At the r2SCAN+rVV10//rev-vdW-DF2 level, a layer of adsorbed OH on Al-terminated D0₂₃-ZrAl3(110) (surface cell area 1.47 nm²) (remark: not checked against measurements; the surface itself rearranges) shows a mean formation energy per adsorbate (10.2 per nm², against H2O(g) and H2(g)) of -1.58 eV, a mean formation energy per adsorbate (12.2 per nm², against H2O(g) and H2(g)) of -1.57 eV, a mean formation energy per adsorbate (14.3 per nm², against H2O(g) and H2(g)) of -1.57 eV and a mean formation energy per adsorbate (16.3 per nm², against H2O(g) and H2(g)) of -1.56 eV. According to r2SCAN+rVV10//rev-vdW-DF2, an adlayer of acac on Al/Cu-terminated η2-CuAl(001) (axes b < c < a) (1.48 nm² cell, acac: acetylacetonate) (remark: not checked against measurements; may be far too high, as forms that rebuild the surface were set aside) has a mean formation energy per adsorbate (4.7 per nm², against CH4(g), H2O(g) and H2(g)) of 4.70 eV. At the optB88-vdW//rev-vdW-DF2 level, the rhodium (100) surface with adsorbed Al(CH3) (surface cell area 1.16 nm²) (remark: not checked against measurements) shows a mean formation energy per adsorbate (0.9 per nm², against Al(s), CH4(g) and H2(g)) of -1.85 eV, a mean formation energy per adsorbate (6.9 per nm², against Al(s), CH4(g) and H2(g)) of -2.05 eV, a mean formation energy per adsorbate (8.6 per nm², against Al(s), CH4(g) and H2(g)) of -1.86 eV and a mean formation energy per adsorbate (10.3 per nm², against Al(s), CH4(g) and H2(g)) of -1.57 eV. At the optB88-vdW//rev-vdW-DF2 level, atomic fluorine adsorbed as a layer on Ir(100) (surface cell area 1.19 nm²) shows a mean formation energy per adsorbate (15.9 per nm², against F2(g)) of -2.29 eV, a mean formation energy per adsorbate (18.5 per nm², against F2(g)) of -2.03 eV and a mean formation energy per adsorbate (21.0 per nm², against F2(g)) of -1.72 eV. At the optB88-vdW//rev-vdW-DF2 level, Ru-covered RuAl(110) surface with Al/Ru termination (atomic Ru adlayer) (surface cell area 1.01 nm²) (remark: not checked against measurements; lies above a mixture of thinner and denser layers in rev-vdW-DF2; the program warned about an electronic state) shows a mean formation energy per adsorbate (5.9 per nm², against Ru(s)) of 0.94 eV and a mean formation energy per adsorbate (7.9 per nm², against Ru(s)) of 0.81 eV. According to RPBE//rev-vdW-DF2, an adlayer of NH2 on Si/Ti-terminated Ti5Si3(0001) (1.44 nm² cell) (remark: not checked against measurements; the surface itself rearranges; at best metastable in rev-vdW-DF2; the program warned about an electronic state) has a mean formation energy per adsorbate (13.9 per nm², against NH3(g) and H2(g)) of 0.31 eV. At the RPBE//rev-vdW-DF2 level, an adlayer of atomic F on Al-terminated Ni2Al3(10-11) (1.21 nm² cell) (remark: not checked against measurements; the surface itself rearranges; may be far too high, as forms that rebuild the surface were set aside) shows a mean formation energy per adsorbate (19.0 per nm², against F2(g)) of -3.97 eV and a mean formation energy per adsorbate (19.9 per nm², against F2(g)) of -3.92 eV. At the r2SCAN+rVV10//rev-vdW-DF2 level, an adlayer of CN on Al/Cu-terminated θ-CuAl2(101) (surface cell area 1.41 nm²) (remark: not checked against measurements; the surface itself rearranges; lies above a mixture of thinner and denser layers in rev-vdW-DF2) shows a mean formation energy per adsorbate (2.8 per nm², against CH4(g), NH3(g) and H2(g)) of 2.52 eV.